Simulation summary

Compound, Case, Theory, Remark, "Adsorption Gibbs free energy ΔG_ads(T, p) at T = 300 °C and p = 10 Pa, harmonic approximation [eV]", "Adsorption Gibbs free energy ΔG_ads(T, p) at T = 400 °C and p = 10 Pa, harmonic approximation [eV]"
Al(Me-amd)I2 adsorbed on Al-terminated θ-CuAl2(001), "Me-amd: N,N'-dimethylacetamidinate", r²SCAN+rVV10//rev-vdW-DF2, the same calculation in rev-vdW-DF2 missed its lab check on binding energies, -0.23, 0.13